Q: What does r²SCAN+U give for CuMn(CO₃)₂ (space group P2/c, monoclinic)?
A: The calculated minimum direct band gap is 1.49 eV.

Task: estimate the r2SCAN meta-GGA result for BaMnSbSe₄ (space group C2/m, monoclinic).
Answer: calculated minimum direct band gap 1.26 eV

Task: estimate the r2SCAN meta-GGA result for AlSi₃N₅ (space group P2₁, monoclinic).
Answer: calculated minimum direct band gap 5.16 eV

Task: estimate the r²SCAN+rVV10 result for Ga₂O(CN₂)₂ (space group Cmc2₁, orthorhombic).
Answer: calculated minimum direct band gap 4.49 eV

Task: estimate the PBE0 result for Cs₂LaF₅ (space group Pnma, orthorhombic).
Answer: calculated minimum direct band gap 8.65 eV, crystallographic density Dx 4.10 g/cm^3 and formation energy ΔEcp relative to the most competing phases 39 meV per atom

Q: What does r²SCAN+rVV10 give for RaNdAgTe₃ (space group Cmcm, orthorhombic) (remark: 4f levels left out)?
A: The calculated minimum direct band gap is 1.33 eV.

Task: estimate the r2SCAN meta-GGA result for Li8V5S14 (space group P21/m).
Answer: calculated minimum direct band gap 0.37 eV

Q: What does HSE06 hybrid DFT give for RhOCl (space group P63mc)?
A: The calculated minimum direct band gap is 2.47 eV.

Task: estimate the r2SCAN meta-GGA result for MgZrWN₄ (space group P4₁22, tetragonal) (ISPIN = 1).
Answer: calculated minimum direct band gap 1.69 eV

Task: estimate the HSE06 hybrid DFT result for MgB₁₂H₉ (space group P1, triclinic).
Answer: calculated minimum direct band gap 4.17 eV

Task: estimate the HSE06 hybrid DFT result for BaPdO₂ (space group Cmcm, orthorhombic).
Answer: calculated minimum direct band gap 2.47 eV

Q: What does r2SCAN meta-GGA give for Zn2GeO3 (space group P21/c)?
A: The calculated minimum direct band gap is 2.24 eV.